formula & space group & case & method & remark & result \\
\hline
MnCrAlO4 & Imma & neutral Mn vacancy, 28-atom cell, from the pure elements & r²SCAN & - & formation energy 5.08 eV \\
Hg$_2$Ge$_2$P$_3$As & C2, #5 & - & SevenNet-l3i5+D3(BJ) (machine-learned potential) & - & G$_{Hill}$ 20.56 GPa; Hill-averaged Young's modulus 56.34 GPa; Poisson's ratio (Voigt–Reuss–Hill average) 0.370; longitudinal wave velocity of the polycrystalline aggregate 3.952 km/s; transverse elastic wave velocity in the polycrystal 1.793 km/s; Debye temperature from elastic wave velocities 211.1 K \\
CoLa$_3$ (001) & Pnma, #62 & film thickness 13.0 Å & r²SCAN+rVV10 & - & γ$_{surf}$ 1.04 J/m2 \\
Sr4TiCoO8 & Cmmm & neutral O vacancy (next to 1 Co), 28-atom cell & r²SCAN & - & average outward relaxation of the first-neighbor shell around the defect 0.178 Å; maximum host-atom displacement 0.209 Å \\
Cu$_5$Ni$_2$Co & Pm, #6 & neutral nickel-site vacancy (next to 1 Co, 7 Cu and 4 Ni), 32-atom supercell & HSEsol & - & electronic density of states near the Fermi level (within about 0.4 eV) 0.256 states/eV per atom; near-E$_F$ spin polarization -16.06 %; cell spin magnetic moment 13.74 μB; largest on-site spin moment 2.218 μB \\
Pd$_5$NiCo$_6$Fe$_3$ & Cm, #8 & - & GGA-PBEsol & - & electronic density of states near the Fermi level (within about 0.4 eV) 1.151 states/eV per atom; near-E$_F$ spin polarization -63.52 %; largest on-site spin moment 2.707 μB; FeCo$_2$Ni$_2$–FeCo$_2$Pd$_2$ mixing energy (R3m endmembers as reference) 11.11 meV per atom \\
Cr$_3$CN & Cmcm, #63 & - & AM05 & - & theoretical VBM–CBM gap 0.00 eV \\
ZnPdLaGe$_2$ & I$\bar{4}$m2, #119 & - & MS-PBEl & doubtful: it includes the strain energy of another functional's geometry & ΔE$_f$ -0.78 eV per atom \\